DFT results

1. barium iron niobate in Fm-3m, sulfur-on-oxygen substitution, on 1 of 24 sublattice sites: vdW-DF2 (remark: not the ground state) net spin magnetic moment per cell 20 μ_B, highest spin magnetic moment among all atomic sites 3.895 μ_B
2. Bi2O12S3 in C2/c, arsenic-on-oxygen substitution (site 1 of 6), on 1 of 24 sublattice sites: r²SCAN net spin magnetic moment per cell 1 μ_B, highest spin magnetic moment among all atomic sites 0.415 μ_B
3. TiMnS4 in P2/m, I substituting for S (next to 1 Mn and 2 Ti), 1 in 24: HSE06 net spin magnetic moment per cell 19 μ_B, highest spin magnetic moment among all atomic sites 3.620 μ_B
4. CsKAs2P in Fmmm, S substituting for As, 1 in 12: r²SCAN net spin magnetic moment per cell 1 μ_B, highest spin magnetic moment among all atomic sites 0.116 μ_B
5. Al3B2As5 in I-4m2, neutral Al vacancy (site 1 of 2), 50-atom cell: r2SCAN+D3(BJ) net spin magnetic moment per cell 0.942 μ_B, highest spin magnetic moment among all atomic sites 0.177 μ_B
6. NiPd7 in Fm-3m, platinum-on-nickel substitution, on 1 of 4 sublattice sites: LDA (remark: doubtful) net spin magnetic moment per cell 7.515 μ_B
7. Li3ClI2 in Imm2, neutral I vacancy, 30-atom cell: AM05 net spin magnetic moment per cell 1 μ_B, highest spin magnetic moment among all atomic sites 0.028 μ_B
8. F3O3V2 in P1, molybdenum-on-vanadium substitution (site 1 of 4), on 1 of 12 sublattice sites: SOGGA net spin magnetic moment per cell 7 μ_B, highest spin magnetic moment among all atomic sites 0.890 μ_B
9. F6GaTl in R-3, mercury-on-thallium substitution, on 1 of 4 sublattice sites: MGGAC net spin magnetic moment per cell 0.997 μ_B, highest spin magnetic moment among all atomic sites 0.304 μ_B
10. O8Ta2Zn3 in C2/c, copper-on-zinc substitution (site 2 of 2), on 1 of 6 sublattice sites: r²SCAN net spin magnetic moment per cell 1 μ_B, highest spin magnetic moment among all atomic sites 0.691 μ_B
11. HfPt2S6 in R-3, Bi substituting for Hf, 1 in 4: HLE17 (remark: doubtful) net spin magnetic moment per cell 0.981 μ_B
12. 6H-barium titanate, antimony-on-titanium substitution (site 1 of 2), on 1 of 6 sublattice sites: r²SCAN (remark: doubtful) net spin magnetic moment per cell 1 μ_B, highest spin magnetic moment among all atomic sites 0.410 μ_B
13. Au2Ti in I4/mmm, rhodium-on-titanium substitution, on 1 of 9 sublattice sites: LDA (remark: doubtful) net spin magnetic moment per cell 0.011 μ_B
14. F8SrY2 in C2, sulfur-on-fluorine substitution (site 3 of 4), on 1 of 24 sublattice sites: r²SCAN net spin magnetic moment per cell 1 μ_B, highest spin magnetic moment among all atomic sites 0.682 μ_B
15. CrFeTa2 in Fm-3m, neutral vacant tantalum site, 32-atom supercell: PBEsol (remark: doubtful) net spin magnetic moment per cell 0.718 μ_B
16. hexagonal lutetium trihydride, neutral vacant hydrogen site (next to 9 H and 3 Lu), 24-atom supercell: r²SCAN (remark: doubtful: the cell isn't fully relaxed) net spin magnetic moment per cell 0.125 μ_B, highest spin magnetic moment among all atomic sites 0.008 μ_B
17. AlAs4In5P2 in P3m1, titanium-on-indium substitution (site 2 of 5), 20% Ti doping: r²SCAN net spin magnetic moment per cell 1 μ_B, highest spin magnetic moment among all atomic sites 0.873 μ_B
18. NbO5V in Pnma, iridium-on-niobium substitution, on 1 of 4 sublattice sites: PBEsol (remark: doubtful: the moment doesn't fit the electron count, so bands are partly filled on this k-mesh) net spin magnetic moment per cell 1.5 μ_B, highest spin magnetic moment among all atomic sites 0.566 μ_B
19. CoIN2O2 in Pnma, sulfur-on-nitrogen substitution (site 1 of 2), on 1 of 16 sublattice sites: DD-RSH-CAM net spin magnetic moment per cell 1 μ_B
20. HfPtS2Se2 in P-3m1, bromine-on-selenium substitution, on 1 of 8 sublattice sites: MS0 (remark: doubtful) net spin magnetic moment per cell 0.998 μ_B
21. ramsdellite titanium dioxide in Pnma, rhenium-on-titanium substitution, on 1 of 8 sublattice sites: r²SCAN net spin magnetic moment per cell 3 μ_B, highest spin magnetic moment among all atomic sites 1.546 μ_B
22. As7GaIn7P in P1, neutral vacant arsenic site (site 2 of 7), 32-atom supercell: PBEsol (remark: doubtful) net spin magnetic moment per cell 0.212 μ_B, highest spin magnetic moment among all atomic sites 0.022 μ_B
23. AlAtSe in C2/m, neutral vacant astatine site, 36-atom supercell: r2SCAN+D3(BJ) net spin magnetic moment per cell 1 μ_B, highest spin magnetic moment among all atomic sites 0.212 μ_B
24. Pu2O2S in P-3m1, neutral Pu vacancy, 30-atom cell: MS0 net spin magnetic moment per cell 52 μ_B, highest spin magnetic moment among all atomic sites 4.924 μ_B
25. Ba2S4Te in P21/m, phosphorus-on-sulfur substitution (site 1 of 3), on 1 of 16 sublattice sites: PBEsol+SOC net spin magnetic moment per cell 0.998 μ_B, highest spin magnetic moment among all atomic sites 0.211 μ_B, maximum absolute local orbital moment 0.006 μ_B
26. Hf3ZrS5Te3 in Pm, neutral S vacancy (site 3 of 5), 24-atom cell: r2SCAN+rVV10 (remark: doubtful: the moment doesn't fit the electron count, so bands are partly filled on this k-mesh) net spin magnetic moment per cell 1.327 μ_B, highest spin magnetic moment among all atomic sites 0.160 μ_B
27. gamma-indium monoselenide in R3m, chromium-on-selenium substitution (site 2 of 2), on 1 of 14 sublattice sites: LDA (remark: doubtful: the run may have ended in a false, metastable or unconverged electronic or spin state) net spin magnetic moment per cell 0.000 μ_B, highest spin magnetic moment among all atomic sites 0.000 μ_B
28. calcium orthostannate in Pbam, beryllium-on-tin substitution, on 1 of 4 sublattice sites: PBEsol net spin magnetic moment per cell 2 μ_B, highest spin magnetic moment among all atomic sites 0.449 μ_B
29. F4PdSr in I4/mcm, potassium-on-strontium substitution, on 1 of 4 sublattice sites: PBEsol net spin magnetic moment per cell 1 μ_B, highest spin magnetic moment among all atomic sites 0.165 μ_B
30. CaGa4O7 in C2/c, beryllium-on-gallium substitution (site 2 of 2), on 1 of 8 sublattice sites: PBEsol net spin magnetic moment per cell 1 μ_B, highest spin magnetic moment among all atomic sites 0.161 μ_B
31. 21R-SiC in R3m, Mg substituting for Si (site 3 of 7), 3.57% Mg: PBEsol (remark: doubtful: the moment doesn't fit the electron count, so bands are partly filled on this k-mesh) net spin magnetic moment per cell 0.625 μ_B, highest spin magnetic moment among all atomic sites 0.092 μ_B
32. S4SiSr2 in Ama2, neutral interstitial lithium, 28-atom supercell: MS-PBEl net spin magnetic moment per cell 1 μ_B, highest spin magnetic moment among all atomic sites 0.067 μ_B